| compound | space group | theory | result |
|---|---|---|---|
| trigonal TaMo$_2$Te$_2$Se$_4$ | P3m1 | r2SCAN+rVV10 | site moments (Ta) 0.27 μB |
| Co2TiSi | Fm-3m | r²SCAN | site moments (Co) 1.17 μB; site moments (Ti) -0.13 μB |
| triclinic Fe$_4$Ni$_7$Pt | P$\bar{1}$ | r²SCAN | site moments (Pt) 0.37 μB |
| CsRbFeF6 | I-4m2 | r2SCAN+U | site moments (Fe) 3.27 μB |
| tetragonal Hf$_2$MnFe | P4/mmm | r²SCAN | site moments (Hf) -0.48 μB; site moments (Mn) 3.15 μB; site moments (Fe) 2.08 μB |
| cuprosklodowskite (CuU$_2$Si$_2$O$_{10}$(OH)$_2$·6H$_2$O) | - | r²SCAN | site moments (Cu) 0.73 μB |
| Y6AuBi2 | P-62m | r2SCAN+rVV10 | site moments (Au) 0.07 μB; site moments (Bi) -0.04 μB |
| WCr3 | P4/mmm | r²SCAN | site moments (W) -0.68 μB |